DFT results

With PBEsol, we obtain for a neutral Cl vacancy in Cs2NaAlCl6 (Fm-3m) (30-atom cell, from the pure elements) a formation energy of 4.0 eV.
With PBEsol, we obtain for a (110)-oriented cubic ScN surface (4.7 Å slab) a work function of 3.4 eV.
With PBE, we obtain for Pt substituting for Cu (4-fold site) in Cu4SnAs10 (R3m) (1 in 8) (remark: doubtful) a substitution energy E_sub of 0.0 eV.
Calculations on a film with its surfaces parallel to the (110) planes of CoAl (~10 Å thick, outermost Al replaced by Hf) with PBEsol yield a mean nearest-neighbour distance of 2.432 Å, a vertical distance between the top and bottom atoms of 8.662 Å and a nearest-neighbor distance between a substituted site and the rest of the film of 2.486 Å.
With rev-vdW-DF2, we obtain for Mo_S (q = 0) (site 2 of 4) in TiMo₃S₈ (P-6m2, No. 187) (vs. pure elements, 36 atoms/cell) a formation energy of 3.7 eV.
Calculations on Ta₂VC₃ (Immm, No. 71) with r²SCAN (remark: without LO-TO splitting) yield a highest phonon wavenumber at q = 0 (without LO–TO splitting) of 704 cm-1.
Calculations on a (001)-oriented TaMoO₄ surface (P2₁/c, No. 14) (7.4 Å slab) with PBEsol yield a N(E) within ~0.2 eV of EF of 0.331 states/eV per atom.
Calculations on Pb₂TeS (P4/mmm, No. 123) with PBEsol yield an excess enthalpy over a mechanical mixture of Fm-3m PbTe and Fm-3m PbS of 86.47 meV atom⁻¹.